Zr3Fe4Si4 (Immm) / DFT (r2SCAN) / Wulff shape elongation 1.04 / flatness of the Wulff construction 1.12 / Wulff area ratio A_{hkl}/A_total for the dominant form 41 % / average surface energy of the equilibrium crystal shape 2.024 J m⁻² / formation energy of a 5 nm nanoparticle -0.386 eV per atom / equilibrium morphology sphericity 0.95
ScNbP (Pnma) / DFT (r2SCAN) / crystallographic density Dx 5.47 g/cm³ / energy relative to the most stable decomposition products -33 meV atom⁻¹ / cohesive energy 5.78 eV per atom / total DOS at the Fermi energy 0.42 per eV per atom
ludwigite-type Ni₂FeO₂(BO₃) / r2SCAN+U / maximum local magnetic moment 3.96 μB / μ_0M_s 0.41 T / min(E_non-FM) − EFM -46 meV per magnetic atom
MgFeCrO₄ (Imma) / r2SCAN+U / volume 10.6 Å^3/atom